Formula, Theory, Orientationally averaged coefficient of linear thermal expansion α at 300 K from a machine-learned interatomic potential [ppm/K], Average coefficient of linear thermal expansion between 300 and 1000 K from a machine-learned interatomic potential [ppm/K], Average Grüneisen parameter at 300 K from a machine-learning potential, Thermal pressure coefficient αK_T at 300 K (MLIP) [MPa/K], Lattice thermal expansion coefficient (1/a)(da/dT) at 300 K with an ML potential [ppm/K], b-axis CTE at 300 K (ML potential) [ppm/K], lab value
hexagonal NbSi2, "a learned potential, quasi-harmonic to first order, on a structure that the potential relaxed and DFT didn't", 7.1, 7.9, 1.58, 3.89, 7.2, 7.2, "linear thermal expansion coefficient 11.7 10⁻⁶/K (273 to 1473 K), linear thermal expansion coefficient 11.7 10⁻⁶/K (hexagonal)"